Calculated properties

When the gas-phase dissociative electron attachment e⁻ + CBrI → CI + Br⁻ is calculated with CCSD(T)//ωB97X-D3(BJ) (remark: not checked against measurements), the thermochemical threshold energy at 0 K is -0.60 eV.

We ran PW6B95-D3(BJ)//ωB97X-D3(BJ) on the gas-phase insertion NbBr5 + SiCl2 → Nb(SiBrCl2)Br4 (remark: the same calculation in ωB97M-V missed its lab check on transition metals' reaction enthalpies) and found that its reaction enthalpy at 298 K is -145.2 kJ/mol.